First-principles data

Si₀.₅Ge₀.₅ (100) (2×1) dimer-reconstructed surface, one H per dimer atom, with 6.5 extra O/nm², recoil ejection of SiHO2 from the surface, kick along the outward normal to the group SiHO2 as a whole with ligands that it shared with its neighbours, which has 1 Si-O, 1 O-Ge and 1 O-Si bonds to the surface and whose Si lies 1.21 Å below the highest atom, 1.22 nm² cell at 0 K
functional: r2SCAN molecular dynamics
remark: not checked against measurements
estimated outward kinetic energy of the ejected SiHO₂ after a recoil of 16.16 eV: 1.60 eV
estimated outward kinetic energy of the ejected SiHO₂ after a recoil of 17.36 eV: 3.13 eV